DFT results

## uncovered InAs(110), band of the symmetric Si-C stretch of CH3 bonded to Si (one mode per cell) at the reacting site after the step SiMe3(NMe2) → SiMe3* + NMe2*, 1.6 nm² cell
r2SCAN+rVV10 results
remark: not checked against measurements; the product may have lower forms
infrared intensity I$_⊥$ (per cell, field perpendicular to the surface plane): 3.8 km/mol

## amorphous indium gallium oxide with an atomic In:Ga ratio of 1:1, O atom (of a hydroxyl; neighbours In at 2.22 Å (which has 5 O), In at 2.23 Å (5 O), In at 2.23 Å (6 O); H at 1.019 Å; 1.02 Å from the defect) at interstitial H (charge +1; as a hydroxyl; nearest metals Ga at 2.4 Å, In at 2.6 Å, In at 2.6 Å, In at 2.7 Å and In at 2.9 Å)
r2SCAN with half a core hole results
remark: such values missed their lab check; a learned potential made the glass
O K-edge XANES onset shift (same atom, with defect minus without): 1.96 eV
shift of the intensity-weighted mean energy of the O K-edge absorption vs. the same atom with the defect absent: 1.68 eV

## reaction Al(hfac)(CH3)2* → Al(CH3)2* + hfac* on Al/Cu-terminated η2-CuAl(001) (axes b < c < a), hfac: hexafluoroacetylacetonate
optB88-vdW//rev-vdW-DF2 results
remark: this method puts whole depositions too far uphill
reaction energy for separately adsorbed reactants and products: 0.83 eV

## diamond cubic Si (space group Fd-3m), Au on Si's site next to interstitial O, in its lowest form at each charge
r2SCAN meta-GGA results
trap level E$_t$ − E$_v$ (+1/0): 0.14 eV
pressure derivative of the (+1/0) level position above the valence-band maximum: 0 meV/GPa
pressure coefficient of the (+1/0) transition level relative to the conduction band, as depth below the CBM: -18 meV/GPa

## m-ZrO$_2$, Ti-for-Zr substitution neighboring a F-for-O substitution, in its lowest form at each charge
HSE06 hybrid DFT results
remark: not checked against measurements
trace of the relaxation volume tensor for q = +1, E$_F$ at the VBM: -5.0 Å^3
relaxation volume at charge +1, Fermi level at the bottom of the conduction band: -5.6 Å^3
formation energy shift per percent of tensile biaxial (001) strain, q = +1, at E$_F$ = E$_V$: 126 meV/%
strain sensitivity of the charged-state formation energy at the VBM, q = +1, uniaxial tensile stress along [100], signed per unit tensile strain: 52 meV/%

## Ge(100)-(2×1), with one OH and one H on each dimer, and every OH on the same side of the row, surface Ge atom (bonded to H and 2 Ge, and to F of the adsorbate; 1.6 Å below the adsorbate-free surface's top heavy atom) beside reacted F2 (split into 2 × F (on Ge)), coverage 0.78 per nm²
r2SCAN on r2SCAN+rVV10 geometries results
remark: other products may be lower
Bader atomic charge q(Ge) in the electronic ground state: 0.92 e
Bader charge of Ge with the core hole (hole charge included): 0.79 e

## amorphous mixed oxide of indium, gallium and zinc in the atomic proportions 3:1:2, O atom (bonded to 3 In and 1 Zn; 3.95 Å from the defect) at interstitial H (charge +1; as a hydroxyl; nearest metals Zn at 2.4 Å, Zn at 2.5 Å, Zn at 2.7 Å, Zn at 2.8 Å and Ga at 3.1 Å)
r2SCAN meta-GGA results
remark: not checked against measurements; a learned potential made the glass; without the cell's charged background, about 0.2 eV higher per unit of positive charge; with the core hole its sign may differ
O 1s binding energy shift in the initial-state approximation, relative to the O mean in the pristine film: -0.18 eV
initial-state ΔBE(O 1s) vs. the same atom without the defect: 0.03 eV

## a single Co adatom at a close-packed step of Nb(110)
transition-state theory on RPBE with PBEsol's prefactor results
remark: the same calculation in r2SCAN+rVV10 missed its lab check on barriers; functionals disagree on its spin; the slab's magnetism may be an artefact; the prefactor is assumed, and may be tenfold off
exchange rate per path for step descent at 25 °C: 76000 s⁻¹
exchange rate per path for step descent at 100 °C: 2.4e+06 s⁻¹
exchange rate per path for step descent at 250 °C: 1.2e+08 s⁻¹
exchange rate per path for step descent at 400 °C: 1e+09 s⁻¹

## ferroelectric o-phase (Pca21) Hf$_{0.5}$Zr$_{0.5}$O$_2$ (001) layer between two grounded W (110) contacts, 8 cation planes thick, ordered alloy, bcc W strained to fit the film, abrupt single-domain model, polarization counted from cubic fluorite, with Mg in place of all the outermost cations and 1 O removed for each outermost cation at its top interface, polarized away from the top interface, at the interface that the polarization points away from
r2SCAN+rVV10 results
remark: not checked against measurements; the film became distorted at an interface; the film reconstructed here
d$_{int}$ (last cation plane of the film to first plane of the electrode): 2.86 angstrom
buckling of the first electrode layer: 0.18 angstrom
area-normalized Bader charge of the adjacent half-electrode: 1.11 e/nm²

## bare Cu(111), reaction Cu(acac)2 → Cu(acac)* + acac* (dissociative adsorption), 0.88 nm² cell
rev-vdW-DF2//r2SCAN+rVV10 results
remark: r2SCAN+rVV10 missed its lab check on barriers; crowded by its periodic images
activation barrier relative to the adsorbed state: 0.17 eV
transition-state energy relative to the separated reactants: -1.27 eV
activation energy of the reverse reaction: 0.50 eV
overall reaction barrier, maximum energy rise from any state to a subsequent state: 0.17 eV

## monoclinic Ga$_2$O$_3$, Sr-for-Ga substitution, octahedral Ga site, charge -1, no free-carrier scattering, 1e20 defects/cm³, 300 K, relaxation-time approximation
PBEsol (partly with r2SCAN force constants) + T-matrix and Boltzmann transport results
remark: the same calculation in r2SCAN missed its lab check on dopants that give free carriers; the defect's scattering is probably a little low
frequency below which phonons contribute 50% of κ$_L$: 2.1 THz
phonon MFP at 50% thermal conductivity accumulation: 51 nm

## B3 AlAs, H interstitial, net spin 0 μB at charge +1 and 1 μB at charge 0
r2SCAN meta-GGA results
remark: one charge is never the lowest (negative U)
ΔQ (+1/0): 5.09 amu^½ Å
largest single-atom relaxation between charge states +1 and 0: 1.73 angstrom

## amorphous indium gallium oxide with an atomic In:Ga ratio of 2:1, O atom (bonded to 4 In; 3.74 Å from the defect) at interstitial H (charge +1; as a hydroxyl; nearest metals Ga at 2.4 Å, Ga at 2.4 Å, Ga at 2.4 Å, In at 2.8 Å and In at 2.9 Å)
r2SCAN meta-GGA results
remark: not checked against measurements; a learned potential made the glass; without the cell's charged background, about 0.2 eV higher per unit of positive charge; with the core hole its sign may differ
O 1s binding energy shift in the initial-state approximation, relative to the O mean in the pristine film: 0.24 eV
initial-state ΔBE(O 1s) vs. the same atom without the defect: 0.16 eV

## p(2×1)-O/Mo(110) (0.5 ML, threefold hollow), C atom (in C3H8N; bonded to 3 H and C) of reacted Zr(NEtMe)4 (split into C9H24N3Zr (on Mo and O) and C3H8N (on Mo)), coverage 0.55 per nm²
RPBE ΔSCF on r2SCAN+rVV10 geometries results
remark: its lab check passed, but had no case like this; other products may be lower
C 1s core-level binding energy relative to E$_F$ (calibrated against one experimental peak): 284.76 eV

## CoAl (space group Pm-3m), randomly placed interstitial C atoms, 6.1 per 100 lattice sites, begun with parallel moments, atoms at rest, averaged over directions, two spin channels in parallel
PBEsol + Kubo-Greenwood results
remark: not checked against measurements; spin mixing could raise it; functionals differ widely on it; not fully relaxed
residual resistivity ρ$_0$: 104 uOhm cm
residual resistivity per unit defect concentration: 17 μΩ cm per % of sites

## Cu-doped Σ5 (210)[001] symmetric tilt grain boundary in bcc W, substituting for W, 1.11 solute atoms per nm²
LAK + Landauer transport results
remark: the same calculation in r2SCAN missed its lab check on pure metals' clean boundaries; may not be converged
change in specific resistance relative to the clean grain boundary: 0.070 fΩ m²
specific resistance: 1.66 fΩ m²
electron reflection coefficient R (mean): 55.3 %
conductance per area from the Landauer formula: 0.3338 ×10¹⁵ S/m²

## wurtzite GaN (space group P63mc), Mn on Ga's site, charge +2, 2 unpaired electrons, no free-carrier scattering, 1e20 defects/cm³, averaged over directions
r2SCAN + T-matrix and Boltzmann transport results
remark: this method missed its lab check on dopants that give free carriers; the defect's scattering is probably a little low; leaves out scattering by the defect's spin or reorientation; the change in the bonds probably reaches beyond the atoms calculated
phonon thermal conductivity at 300 K with defect-induced force-constant changes but no mass difference: 160 W/m-K

## Bi$_2$Se$_3$(0001) surface (space group R$\bar{3}$m), tetradymite structure, 19.6 Å slab, relaxed in the 1×1 cell, cut between atomic planes 2.80 Å apart, with Se outermost on both sides, for the Bi atom 1.55 Å below the outermost atom
r2SCAN+rVV10 results
atomic displacement along the outward surface normal from the bulk-truncated position: 0.01 angstrom
displacement parallel to the surface from the ideal bulk site: 0.00 angstrom
Bader charge: 1.11 e
nearest Bi–Se separation: 2.851 angstrom

## reaction Hf(cyclo[CCHCHCHCH])(N(CH3)2)3* → Hf(N(CH3)2)3* + cyclo[CCHCHCHCH]* on Si-terminated HfSi(210) (axes b < c < a)
rev-vdW-DF2 results
remark: this method missed its lab check; an adsorbate's ring lies on the surface, and has nearly left its metal
E$_a$ from the adsorbed reactant: 0.92 eV

## a single Rh adatom on monolayer MoTe2
rev-vdW-DF2 results
remark: the same calculation in r2SCAN+rVV10 missed its lab check on barriers
activation energy for adatom hopping along the easiest direction: 0.881 eV

## HfF$_4$(H$_2$O)$_4$(aq) + F⁻ = HfF$_5$(H$_2$O)$_2$⁻ + 2 H$_2$O
ωB97M-V/SMD//B3LYP-D4 with 12 explicit outer waters results
remark: this method missed its lab check; the method's mean absolute error on like measurements is 2.5 log units
log10 of the association constant at 25 °C: 5.3
standard reaction free energy ΔG° at 25 °C: -30.1 kJ mol⁻¹

## PtSi (space group Pnma), MnP-type structure, axes b < a < c, in tension along [100], other stresses relaxed
r2SCAN meta-GGA results
remark: in r2SCAN the structure is unstable, or nearly so, even before it's strained
lateral strain normal to both the tensile axis and [010] at 12.5% elongation: -1.7 %
lateral strain normal to both the tensile axis and [010] at 13.8% elongation: -1.7 %
lateral strain normal to both the tensile axis and [010] at 15% elongation: -1.9 %

## ordered inverse spinel Zn$_2$SnO$_4$ (space group P4$_1$22), Ag-for-Zn substitution, on the 4a site with 6 O neighbours at a mean 2.13 Å
HSE06 hybrid DFT results
remark: this charge state isn't settled
shortest Ag–O bond length, q = -1: 2.28 angstrom
off-center displacement of Ag (charge state -1): 0.15 angstrom

## IrAl (space group Pm$\bar{3}$m), vacancy-mediated migration of Pd, on Al's site, paired with a vacancy of Al
r2SCAN meta-GGA results
remark: not checked against measurements; the ideal crystal is unstable in this method; may not be converged with the cell's size
binding energy of the solute–vacancy pair (positive values mean binding): -0.33 eV